DFT results

Formula, System, Method, Remark, Activation barrier (from the adsorbed state) [eV], Transition-state energy (relative to the separated reactants) [eV], Reverse barrier [eV], Overall barrier (largest rise from any state to a later one) [eV]
amorphous SiO2 with 1.4 free OH per nm², "ligand transfer O* + SiF4 → O-SiF3* + F*, which hands F to a top Si atom (originally bonded to 4 O), lateral cell area of 1.45 nm²", RPBE//r²SCAN+rVV10, "not checked against measurements; one patch of a glass that a learned potential made; the site is in a strained three-membered ring; the surface is metastable, as it has a lower form", 1.07, 1.45, 2.41, 1.45